At the r²SCAN on HSE06 geometries level, the titanium–yttrium complex (Ti_Hf–Y_Hf) in monoclinic hafnium oxide (charge 0, spin 1/2, about C1 symmetry, nucleus: O with 1 Ti at 1.87 Å, 1 Hf at 2.13 Å and 1 Y at 2.46 Å, 2.26 Å from the atom with the most spin) (remark: a lower, rearranged state exists; in a test radical the isotropic part was over 25% off the all-electron value) shows an isotropic ¹⁷O hyperfine coupling a of -49.9 MHz and an axial ¹⁷O hyperfine coupling b (A∥ = a + 2b) of -44.2 MHz.